DFT results

## P vacancy (V_P) near the heterojunction of pseudomorphic In0.5Ga0.5As with InP(001), distance from interface 1 into InP = 5.2 Å, 4 bonds to In
HISS results
remark: one site in one model; one charge is only metastable; the same calculation in HSE06 missed its lab check
transition level above valence band of In0.5Ga0.5As (+3/+1): -0.05 eV
transition level above valence band of In0.5Ga0.5As (+2/+1): -0.21 eV
transition level above valence band of In0.5Ga0.5As (+1/0): 0.90 eV

## In on Al's site near the interface of Al2O3 on As-terminated In0.5Ga0.5As(001), located 0.4 Å into the amorphous Al2O3 film from interface 1, the upper As-terminated (001) In0.5Ga0.5As surface, bonded to 4 O atoms
r2SCAN results
remark: one site in one model; the glass itself may hold the carrier; includes a wider rearrangement of the stack; not converged with the cell's size; the same calculation in HSE06 missed its lab check
transition level above valence band of In0.5Ga0.5As (0/-2): 0.19 eV